{"formula": "amorphous Al2O3 surface with OH at an areal density of 7.2 nm⁻²", "case": "N atom (bonded to 2 C and Si) of intact adsorbed SiH2(NMe2)2, adsorbed at an areal density of 0.90/nm²", "xc": "r2SCAN ΔSCF on r2SCAN+rVV10 geometries", "remark": "not checked against measurements; one small patch, and a learned potential made the glass; the surface is metastable, as it has a lower form", "core-level N 1s binding-energy shift (relative to N bonded to 2 C and Si in gaseous SiH2(NMe2)2) [eV]": 0.36, "initial-state part of the N 1s shift (relative to N bonded to 2 C and Si in gaseous SiH2(NMe2)2) [eV]": 1.10, "final-state (screening) part of the N 1s shift (relative to N bonded to 2 C and Si in gaseous SiH2(NMe2)2) [eV]": -0.74}
{"formula": "polar orthorhombic (Pca21) HfO2 with Si on 6.25% of the cation sites, with the dopants filling adjacent cation planes in turn, normal to the polar phase's b axis", "case": "stress-free, Hf30Si2O64 cell, uniform polarization reversal with the polar and spacer layers swapping roles", "xc": "r2SCAN+rVV10", "mean distance moved by the anions relative to the cations [angstrom]": 0.395, "path-averaged dynamical charge of the anion [e]": -1.93}
{"formula": "amorphous mixed oxide of indium, gallium and zinc in the atomic proportions 4:2:3", "case": "O atom (bonded to 1 In, 1 Ga and 1 Zn at 1.84 to 2.22 Å), pristine, quenched model 1", "xc": "HSE06 on r2SCAN geometries", "remark": "such values missed their lab check; a learned potential made the glass", "C_Q(¹⁷O) [MHz]": 6.04}
{"formula": "argutite (GeO2)", "case": "N on the O site, charge +2, spin 1/2, about C1 symmetry, nucleus: O with 3 Ge at 1.89 to 1.92 Å, 2.34 Å from the atom with the most spin", "xc": "DFT-HSE06", "remark": "this charge is never the stable one", "¹⁷O isotropic hyperfine coupling constant [MHz]": -11.9, "b(¹⁷O) in A∥ = a + 2b [MHz]": -14.9, "eQV_zz/h at the ¹⁷O nucleus [MHz]": 7.48, "asymmetry parameter of the electric-field-gradient (EFG) tensor": 0.27, "integrated spin magnetization in the atom's Voronoi volume [electrons]": 0.079, "s-projected spin magnetization within the atom's PAW sphere [electrons]": 0.002}
{"formula": "Co", "sg": "P6_3/mmc", "case": "N hopping between interstitial positions, FM, fastest axis, in the (001) plane, p_NH3 = p_H2 = 1 bar, dilute approx., compound phases excluded", "xc": "r2SCAN + harmonic transition-state theory on rescaled RPBE geometries and vibrations", "remark": "the same calculation in RPBE missed its lab check on diffusivities; this functional tends to overestimate metals' moments", "log₁₀ of the permeability Φ (atoms m⁻¹ s⁻¹) at 100 °C": -13.4, "log₁₀ of the permeability Φ (atoms m⁻¹ s⁻¹) at 400 °C": 3.3, "log₁₀ of the permeability Φ (atoms m⁻¹ s⁻¹) at 800 °C": 11.2}
{"formula": "loss of one I atom from adsorbed SiF2I to the surface, forming SiF2* and I*, on Si-terminated Mo3Si(110)", "xc": "r2SCAN+rVV10//rev-vdW-DF2", "remark": "not checked against measurements", "reaction energy E_rxn, non-interacting separate adsorbates [eV]": 0.18}
{"formula": "bond scission in Mo(HBr)(NH2)Br2* to give Mo(NH2)Br2* and HBr* on a β-Mo2N(001) slab terminated by Mo and N atoms", "xc": "optB88-vdW//rev-vdW-DF2", "remark": "the same calculation in rev-vdW-DF2 missed its lab check", "energy barrier for the surface reaction from the adsorbed initial state [eV]": 0.43}
{"formula": "amorphous mixed oxide of indium, gallium and zinc in the atomic proportions 2:1:1", "case": "Zn atom (bonded to 4 O at 1.92 to 2.02 Å), pristine, quenched model 1", "xc": "r2SCAN with semicore states", "remark": "such values missed their lab check; a learned potential made the glass", "C_Q (e²qQ/h) of ⁶⁷Zn [MHz]": -13.5}